Simulation summary

| Compound | Symmetry | Method | V/N [A^3/atom] |
|---|---|---|---|
| Rb₄Cr₂I₇Br₂ | Cmm2 | r2SCAN+U | 45 |
| Ba₂Ta₄O₁₁ | Pm | GGA-PBE | 14 |